Simulation summary

Formula, Space group, Theory, Remark, Result
MgYRhCu, "F-43m, No. 216", GGA-PBEsol, -, calculated energy band gap 0.0 eV
Hf3TaCN3, "Pm-3m, No. 221", HSE12s, -, DOS within ~0.2 eV of EF 0.263 states/eV per atom
Li2ZnSnS4, "I-42m, No. 121", PET-OMAD-S (machine-learned potential), without LO-TO splitting, top zone-centre optical mode 387 cm⁻¹
Sr3Bi2Se6, "R-3m, No. 166", DFT-LDA, -, mh* (harmonic average over directions) 0.627 m0